DFT results

SevenNet-0 (machine-learned potential) predicts that Sc3C (space group R-3c) (remark: without LO-TO splitting) has a highest zone-center phonon of 539 cm-1.

DFT (LDA) predicts that Cd2HgS2Te (space group Imm2) (-1.5% biaxial strain in the (010) plane) (remark: without LO-TO splitting) has a highest zone-center phonon of 293 cm-1.

DFT-HSE06 predicts that rock salt ScS (under uniaxial strain of -2.25% in the [001] direction, other dimensions fixed) (remark: without LO-TO splitting) has a highest zone-center phonon of 377 cm-1.

PET-OMAD-S (machine-learned potential) predicts that trigonal BaCaLi2P2 (space group #164) (remark: without LO-TO splitting) has a highest zone-center phonon of 406 cm-1.

DFT-HSE06 gives tetragonal YIrP2 (space group #119) (with the lattice vectors of YNiP2) (remark: without LO-TO splitting) a highest zone-center phonon of 509 cm-1.

SOGGA predicts that trigonal InGa3P3Sb (space group #156) (at 1 GPa) (remark: without LO-TO splitting) has a highest zone-center phonon of 372 cm-1.

DFT-PBEsol predicts that monoclinic KGaSe2 (space group #15) (+0.8% equibiaxial strain in (001)) (remark: without LO-TO splitting) has a highest zone-center phonon of 280 cm-1.

DFT-r2SCAN predicts that rhombohedral Y3GaAlN5 (space group #160) (with the lattice vectors of In3GaAlN5) (remark: without LO-TO splitting) has a highest zone-center phonon of 871 cm-1.